Simulation summary

1. V<sub>8</sub>Ga<sub>4</sub>BC<sub>3</sub> (R3m): SevenNet-l3i5 (machine-learned potential) bulk modulus 156 GPa
2. Mg<sub>2</sub>InSbN<sub>4</sub> (Pmn2<sub>1</sub>): HSE06 calculated largest spacing between adjacent energy levels near the Fermi level 2.265 eV, calculated occupied-unoccupied gap 2.265 eV
3. Ba5Rh2Au (Fmmm), neutral Rh vacancy (site 2 of 2), 32-atom cell: PBEsol average DOS within approximately ±0.4 eV of the Fermi level 0.685 states/eV per atom
4. Sr<sub>2</sub>BeP<sub>2</sub> (Cmc2<sub>1</sub>): PBEsol average DOS within approximately ±0.2 eV of the Fermi level 0.097 states/eV per atom, modulus of rigidity (Hill average) 29.82 GPa, Hill Young's modulus E<sub>H</sub> 74.34 GPa, ν<sub>VRH</sub> 0.246, aggregate compressional wave velocity V<sub>P</sub> 5.084 km s⁻¹, v<sub>t</sub> (polycrystal) 2.949 km s⁻¹